{"compound": "a free-standing (100) film of 6 cation layers cut from polar orthorhombic (Pca21) HfO2", "system": "polar axis c, 1×2 cell, bare, doped with 1 La for Hf and 1 F for O per 51 Å² cell, dopants in the middle layers", "method": "r²SCAN on r²SCAN+rVV10 geometries", "remark": "not checked against measurements", "solution energy (taking up hexagonal La2O3 and HF and giving off monoclinic HfO2 and H2O) [eV per La]": -0.115, "magnitude of the change on doping in the vacuum-level step [eV]": 0.12}
{"compound": "unsupported ultrathin film of rutile-phase TiO₂ (P42/mnm) consisting of 6 cation planes parallel to (110)", "system": "2×1 in-plane supercell, bare slab, 2 La replacing Ti plus 1 O vacancy in a 38 Å² cell, dopants in the topmost cation layer", "method": "PBEsol on r²SCAN+rVV10 geometries", "remark": "not checked against measurements", "solution energy (taking up hexagonal La2O3 and giving off rutile TiO2) [eV per La]": 0.189, "change on doping in the vacuum-level step (face near the dopants minus far face) [eV]": -0.24}
{"compound": "unsupported 6-cation-layer (111) slab cleaved from ferroelectric o-ZrO₂ (Pca21)", "system": "polarization along c, 1×2 surface cell, positive and negative polar surfaces bearing 2 OH⁻ and 2 H⁺ respectively, La-doped (2 on Zr sites, with 1 O vacancy, per 92 Å² cell), dopants in the surface cation layer on the positive side", "method": "one-shot HSE06 on r²SCAN+rVV10 orbitals and geometries", "remark": "not checked against measurements", "solution energy (taking up hexagonal La2O3 and giving off monoclinic ZrO2) [eV per La]": -1.620}
{"compound": "unsupported 6-cation-layer (001) slab cleaved from ferroelectric o-Hf₀.₅Zr₀.₅O₂ (Pca21)", "system": "polar axis c, Hf and Zr in alternate planes, 1×2 cell, with 2 × (OH⁻ added on the positive face and H⁺ added on the negative face), doped with 1 La for Hf and 1 F for O per 53 Å² cell, dopants in the middle layers", "method": "one-shot HSE06 on r²SCAN+rVV10 orbitals and geometries", "remark": "not checked against measurements; includes a lasting rearrangement of the host; includes a rearrangement of a face", "solution energy (taking up hexagonal La2O3 and HF and giving off monoclinic HfO2 and H2O) [eV per La]": -0.840}